Simulation summary

## (CH3)2NNH2 adsorbed on Rh(111) precovered with 1.9 (EtCp) per nm², 1.57 nm² cell
rev-vdW-DF2 results
d(N_ads–Rh_surf), shortest: 2.14 Å
max. C-N bond length (adsorbate): 1.48 Å
length of the N–N bond in the adsorbed state: 1.48 Å